Crystal, Space group, Case, Functional, Result
Sr5V3O12(O2), P63/m, "(10-11) surface, ending in 2 O (out of 3 O) over half a plane of Sr, O, 2 O (out of 3 O) and SrVO and, on the other side, ending in O (out of 3 O) over half a plane of Sr, O, O (out of 3 O) and SrVO", r2SCAN, γ_avg 0.71 J m⁻²; mean tensile surface stress τ (in-plane average) 0.3 N/m
RhSn2, I4/mcm, "(110) surface, ending in Sn over 2 Rh and, on the other side, ending in 2 Sn over Sn", r2SCAN, γ_avg 0.87 J m⁻²; mean tensile surface stress τ (in-plane average) 1.5 N/m
(001)-oriented HgAg₂GeTe₂S₂ surface, C2, "outermost layer half a layer of Hg, subsurface Te", r²SCAN+rVV10, γ_avg 0.39 J m⁻²; mean tensile surface stress τ (in-plane average) 0.3 N/m
lanthanum scandium antimonide (LaScSb), I4/mmm, "(101) surface, outermost layer La, subsurface Sc and, on the other side, outermost layer Sb, subsurface Sc", r²SCAN+rVV10, γ_avg 1.20 J m⁻²; mean tensile surface stress τ (in-plane average) 1.4 N/m
Zr5AgSb3, P63/mcm, "(10-11) surface, ending in Ag over Zr and, on the other side, ending in Zr over Sb", r2SCAN, γ_avg 1.42 J m⁻²; mean tensile surface stress τ (in-plane average) 2.3 N/m
(0001)-oriented Zr₅Ge₃N surface, P6₃/mcm, "outermost layer 2 Zr (out of Zr₂N), subsurface Zr₃Ge₃ and, on the other side, outermost layer N (out of Zr₂N), subsurface Zr₃Ge₃", r2SCAN, γ_avg 1.91 J m⁻²; mean tensile surface stress τ (in-plane average) 1.2 N/m
CaPt5, P6/mmm, "(10-11) surface, ending in half a plane of Pt over Pt and Pt and, on the other side, ending in half a plane of Pt over CaPt2", r2SCAN, γ_avg 1.79 J m⁻²; mean tensile surface stress τ (in-plane average) 1.7 N/m
(111)-oriented A15 IrTi₃ surface, Pm3̄n, "outermost layer Ir, subsurface 3 Ti and, on the other side, outermost layer 3 Ti, subsurface Ir", r2SCAN, γ_avg 2.17 J m⁻²; mean tensile surface stress τ (in-plane average) 1.8 N/m
tantalum vanadium oxide (Ta₃VO₈), Cm, "(201̄) surface, outermost layer TaO, subsurface O and, on the other side, outermost layer V, subsurface O", r2SCAN, γ_avg 1.05 J m⁻²; mean tensile surface stress τ (in-plane average) 0.6 N/m
Ru3Si, P4/mmm, "(100) surface, ending in RuSi over 2 Ru and, on the other side, ending in 2 Ru over RuSi", r2SCAN, γ_avg 3.09 J m⁻²; mean tensile surface stress τ (in-plane average) 2.9 N/m
La₂InBi₅ intermetallic, Cmmm, "(010) surface, outermost layer InBi₂ (out of InBi₃), subsurface La and, on the other side, outermost layer Bi (out of InBi₃), subsurface La", r²SCAN+rVV10, γ_avg 0.66 J m⁻²; mean tensile surface stress τ (in-plane average) 1.4 N/m
SrZn₅ intermetallic, Pnma, "(100) surface, outermost layer Zn, subsurface Zn and, on the other side, outermost layer Sr, subsurface 2 Zn", r2SCAN, γ_avg 0.89 J m⁻²; mean tensile surface stress τ (in-plane average) 0.8 N/m
V2Fe3Ge2, R3m, "(01-15) surface, ending in V over Fe and Ge and, on the other side, ending in Ge over Fe and V", r2SCAN, γ_avg 2.65 J m⁻²; mean tensile surface stress τ (in-plane average) 1.9 N/m
TiPt₅Ga intermetallic, P4/mmm, "(100) surface, outermost layer TiPt₂, subsurface Pt₃Ga and, on the other side, outermost layer Pt₃Ga, subsurface TiPt₂", r2SCAN, γ_avg 2.22 J m⁻²; mean tensile surface stress τ (in-plane average) 1.9 N/m
(112̄0)-oriented Mn₃Sr₄Ge₃O₁₅ surface, P6₃/m, "outermost layer 3 O, subsurface O and, on the other side, outermost layer 3 O, subsurface SrGeO", r2SCAN, γ_avg 1.26 J m⁻²; mean tensile surface stress τ (in-plane average) 0.5 N/m
Mg2RuO4, P4122, "(100) surface, ending in half a plane of O over 2 Mg", r2SCAN, γ_avg 1.75 J m⁻²; occupied surface-state energy referenced to the valence band top 0.23 eV; mean tensile surface stress τ (in-plane average) 0.6 N/m
strontium ytterbium rhenium oxide (Sr₂YbReO₆), Fm3̄m, "(311) surface, outermost layer Sr (out of SrO₂), subsurface O, Yb, O, SrO₂ and Re and, on the other side, outermost layer 2 O (out of SrO₂), subsurface Re", r2SCAN, γ_avg 1.18 J m⁻²; mean tensile surface stress τ (in-plane average) 0.3 N/m
PdAuBi2, P-3m1, "(10-11) surface, ending in Bi over Au and, on the other side, ending in Pd over Bi", r2SCAN, γ_avg 0.69 J m⁻²; mean tensile surface stress τ (in-plane average) 0.5 N/m
(101̄0)-oriented AlBaSiH surface, P3m1, "outermost layer AlH, subsurface Si and, on the other side, outermost layer Ba, subsurface Si", r2SCAN, γ_avg 0.93 J m⁻²; unoccupied surface-state position below the conduction band edge 0.20 eV; mean tensile surface stress τ (in-plane average) 1.2 N/m
TmRh3B, Pm-3m, "(110) surface, ending in TmRhB over 2 Rh and, on the other side, ending in 2 Rh over TmRhB", r2SCAN, γ_avg 2.31 J m⁻²; mean tensile surface stress τ (in-plane average) 1.3 N/m
Y₂NiCu intermetallic, Amm2, "(011) surface, outermost layer Y, subsurface Ni and, on the other side, outermost layer Y, subsurface Cu", r2SCAN, γ_avg 1.38 J m⁻²; mean tensile surface stress τ (in-plane average) 1.7 N/m
iron germanide (Fe₆Ge₅), C2/m, "(110) surface, outermost layer 2 Ge, subsurface Fe and, on the other side, outermost layer FeGe, subsurface Ge", r2SCAN, γ_avg 1.42 J m⁻²; mean tensile surface stress τ (in-plane average) 2.1 N/m
Ca3RuO6, R-3, "(10-11) surface, ending in O over Ca and, on the other side, ending in CaO2 over Ru", r2SCAN, γ_avg 0.97 J m⁻²; mean tensile surface stress τ (in-plane average) -0.5 N/m
barium iridium palladium antimonide (Ba₂Ir₃PdSb₄), P4̄m2, "(100) surface, outermost layer BaIr₂Sb₂, subsurface BaIrPdSb₂ and, on the other side, outermost layer BaIrPdSb₂, subsurface BaIr₂Sb₂", r2SCAN, γ_avg 0.75 J m⁻²; mean tensile surface stress τ (in-plane average) 1.6 N/m